Simulation summary

1. vacuum-separated HfO2 (011) slab containing 8 cation layers and constructed from the monoclinic structure (space group P21/c), 37 Å² surface cell with 1 O chemisorbed on each side of the slab in a peroxide configuration: one-shot HSE06 on r²SCAN+rVV10 orbitals and geometries (remark: not checked against measurements; the k-mesh can miss a band edge) EA (bulk band edge, mean of both faces) 2.67 eV